When Dy(SeO3)Cl (Pnma) (at 600 K) is calculated with DFT-r2SCAN, the median heat-carrier speed in the most thermally conductive direction is 2.3 km/s and the median τ of heat-carrying phonons along the κ<sub>max</sub> direction is 2.6 ps. When yttrium zirconate (Fd-3m) is calculated with DFT-r2SCAN, the vibrational free energy at 50 K is 60 meV atom⁻¹, the vibrational free energy at 100 K is 58 meV atom⁻¹, the vibrational free energy at 200 K is 48 meV atom⁻¹, the vibrational free energy at 298 K is 29 meV atom⁻¹, the vibrational free energy at 600 K is -66 meV atom⁻¹ and the vibrational free energy at 1000 K is -247 meV atom⁻¹. When AgFeO2 (C2/c) is calculated with r2SCAN+U, the square root of the per-axis mean-square displacement (MSD) of Ag at 298 K is 0.115 Å, the square root of the per-axis mean-square displacement (MSD) of Fe at 298 K is 0.076 Å and the square root of the per-axis mean-square displacement (MSD) of O at 298 K is 0.080 Å. We ran DFT-r2SCAN on CaBiO<sub>5</sub>P (P-1) (absolute temperature 600 K) and found that its Λ<sub>median</sub> of heat-carrying phonons is 10 nm, its median group velocity of heat-carrying phonons is 2.4 km/s and its median heat-carrier lifetime is 3.9 ps. We ran r2SCAN+rVV10 on molybdenum difluoride dioxide (Cmcm) and found that its square root of the per-axis mean-square displacement (MSD) of Mo at 298 K is 0.080 Å, its square root of the per-axis mean-square displacement (MSD) of O at 298 K is 0.111 Å and its square root of the per-axis mean-square displacement (MSD) of F at 298 K is 0.117 Å. We ran r2SCAN+rVV10 on TlSe-type InGaSe2 (I4/mcm) and found that its formation energy per atom is -0.58 eV/atom. We ran r2SCAN+U on spinel zinc cobaltite (absolute temperature 600 K) and found that its phonon thermal conductivity is 26 W m⁻¹ K⁻¹, its isotope-pure lattice thermal conductivity (LTC) is 26 W m⁻¹ K⁻¹, its lattice thermal conductivity including grain-boundary scattering (100 nm grains) is 14 W m⁻¹ K⁻¹, its thermal diffusivity due to phonons is 6.5 mm²/s, its heat capacity at constant volume (C<sub>v</sub>) is 3.97 MJ/(m³ K) and its heat-capacity-weighted anharmonic linewidth (% of frequency) is 0.77. When electron carriers in AuNa<sub>2</sub>KO<sub>2</sub> (Pnnm) is calculated with r2SCAN+SOC, the absolute Seebeck coefficient S(T = 900 K) at doping level N = 1e+18 cm⁻³ is -767 uV/K, the absolute Seebeck coefficient S(T = 900 K) at doping level N = 1e+19 cm⁻³ is -569 uV/K, the absolute Seebeck coefficient S(T = 900 K) at doping level N = 1e+20 cm⁻³ is -371 uV/K and the absolute Seebeck coefficient S(T = 900 K) at doping level N = 1e+21 cm⁻³ is -179 uV/K. When ZnHfN2 (P3m1) is calculated with DFT-r2SCAN, the vibrational free energy at 50 K is 62 meV atom⁻¹, the vibrational free energy at 100 K is 60 meV atom⁻¹, the vibrational free energy at 200 K is 49 meV atom⁻¹, the vibrational free energy at 298 K is 30 meV atom⁻¹, the vibrational free energy at 600 K is -65 meV atom⁻¹ and the vibrational free energy at 1000 K is -246 meV atom⁻¹. We ran r2SCAN+SOC on p-type carriers in zinc selenide and found that its absolute Seebeck coefficient S(T = 600 K) at doping level N = 1e+18 cm⁻³ is 603 uV/K, its absolute Seebeck coefficient S(T = 600 K) at doping level N = 1e+19 cm⁻³ is 406 uV/K, its absolute Seebeck coefficient S(T = 600 K) at doping level N = 1e+20 cm⁻³ is 220 uV/K and its absolute Seebeck coefficient S(T = 600 K) at doping level N = 1e+21 cm⁻³ is 92 uV/K. We ran r2SCAN+rVV10 on nickel phosphorus trisulfide (R-3) (absolute temperature 600 K) and found that its phonon thermal conductivity along the a axis is 5.9 W m⁻¹ K⁻¹, its lattice contribution to the b-axis thermal conductivity is 5.9 W m⁻¹ K⁻¹ and its c-axis phonon thermal conductivity k<sub>ph</sub> is 0.93 W m⁻¹ K⁻¹. When Ba2CuGe2O7 (P-421m) is calculated with r2SCAN and HSE06, the highest LO frequency of the IR-active modes is 832 cm-1. We ran HSE06+SOC on electron carriers in InGeS<sub>3</sub> (C2/m) and found that its absolute Seebeck coefficient S(T = 600 K) at doping level N = 1e+18 cm⁻³ is -547 uV/K, its absolute Seebeck coefficient S(T = 600 K) at doping level N = 1e+19 cm⁻³ is -352 uV/K, its absolute Seebeck coefficient S(T = 600 K) at doping level N = 1e+20 cm⁻³ is -175 uV/K and its absolute Seebeck coefficient S(T = 600 K) at doping level N = 1e+21 cm⁻³ is -42 uV/K. We ran r2SCAN+rVV10 on TaFeTe<sub>3</sub> (P2<sub>1</sub>/m) and found that its square root of the per-axis mean-square displacement (MSD) of Fe at 298 K is 0.103 Å, its square root of the per-axis mean-square displacement (MSD) of Ta at 298 K is 0.091 Å and its square root of the per-axis mean-square displacement (MSD) of Te at 298 K is 0.099 Å. When RbTl(SO4)2 (R32) is calculated with DFT-r2SCAN, the powder SHG coefficient is 1.84 pm/V, the maximum SHG coefficient d for parallel pump and harmonic polarizations is 2.67 pm/V and the Miller δ is 0.273 pm/V. When potassium lanthanum tetraphosphate (P2<sub>1</sub>) is calculated with DFT-r2SCAN (remark: signs depend on the cell's orientation), the piezoelectric modulus e<sub>14</sub> is 0.12 C m⁻², the piezoelectric modulus e<sub>16</sub> is -0.03 C m⁻², the piezoelectric modulus e<sub>21</sub> is 0.14 C m⁻², the piezoelectric modulus e<sub>22</sub> is 0.35 C m⁻², the piezoelectric modulus e<sub>23</sub> is 0.00 C m⁻² and the piezoelectric modulus e<sub>25</sub> is 0.10 C m⁻².